Q: What does HSE give for B on Si's site next to P on Si's site in HfSiO4 (space group I41/amd) (charge +1, spin 1/2, about Cs symmetry, nucleus: P with 4 O at 1.54 Å, part of the defect, 5.03 Å from the atom with the most spin) (remark: the isotropic part lacks core polarization)?
A: The principal ³¹P hyperfine value (smallest in size) is -0.27 MHz, the principal ³¹P hyperfine value (middle in size) is -0.34 MHz and the principal ³¹P hyperfine value (largest in size) is 0.45 MHz.

Task: estimate the HSE result for Pt on Ga's site in zinc-blende GaP (space group F-43m) (charge +1, spin 1, about Cs symmetry, nucleus: P with 1 Pt at 2.34 Å and 3 Ga at 2.38 to 2.39 Å, 2.34 Å from the atom with the most spin) (remark: the ground state is unsure; the isotropic part lacks core polarization).
Answer: principal ³¹P hyperfine value (smallest in size) 60.7 MHz, principal ³¹P hyperfine value (middle in size) 76.8 MHz and principal ³¹P hyperfine value (largest in size) 192 MHz